Calculated properties

formula; system; functional; remark; stable charge state q at EF = EV (Si0.75Ge0.25) [e]; q(EF = E_CBM), Si0.75Ge0.25 [e]
a Si vacancy with added 3 H near the interface of SiO2 on Si0.75Ge0.25(001) strained to Si; 3.5 Å into the Si0.75Ge0.25 from interface 1; HISS; "one site in one model; shallow levels aren't counted"; 0.00; -1